Calculated properties

B3LYP gives Ag2Cr2O7 (C2/m) a computed E_gap of 2.07 eV.

PET-MAD-S 1.6 (machine-learned potential) gives trigonal HgCdSTe (P3m1) an E_f of -0.44 eV per atom.